defect chalcopyrite ZnGa2S4 [I-4]
functional: PBE+D3
lattice constant a: 5.268 Å
unit-cell parameter c: 10.362 Å
lab value: a = 5.274, c = 10.44 Å (defect chalcopyrite, 298 K, structure assignment uncertain)